DFT results

formula & case & method & remark & result \\
\hline
bare Ge(100), with buckled dimers (p(2×2)) & surface Ge atom (bonded to 3 Ge, and to F of the adsorbate; 0.7 Å below the adsorbate-free surface's top heavy atom) beside intact adsorbed WF6, coverage 0.78 per nm² & r2SCAN ΔSCF on r2SCAN+rVV10 geometries & its lab check passed, but had no case like this; partly dissociated, with a bond stretched by over 18%; a 3p hole stands in for the 3d one & core-level Ge 3d5/2 binding energy (from the vacuum level of the adsorbate-free surface, calibrated to one measured line) 34.27 eV; core-level Ge 3d5/2 binding-energy shift (relative to the substrate's own line) 0.47 eV; initial-state part of the Ge 3d5/2 shift (relative to the substrate's own line) 0.31 eV; final-state (screening) part of the Ge 3d5/2 shift (relative to the substrate's own line) 0.16 eV \\
hydrogen-passivated Si$_{0.5}$Ge$_{0.5}$(100)-2×1 surface (one H on each dimer atom) & surface Ge atom (bonded to H and 2 Ge, and to Ga of the adsorbate; 0.1 Å above the adsorbate-free surface's top heavy atom) beside reacted GaCl3 (inserted into a surface Ge-Si bond), coverage 0.82 per nm² & PBEsol ΔSCF on r2SCAN+rVV10 geometries & its lab check passed, but had no case like this; one random arrangement of the alloy; a 3p hole stands in for the 3d one; other products may be lower & core-level Ge 3d5/2 binding energy (from the vacuum level of the adsorbate-free surface, calibrated to one measured line) 33.82 eV; core-level Ge 3d5/2 binding-energy shift (relative to the substrate's own line) 0.13 eV \\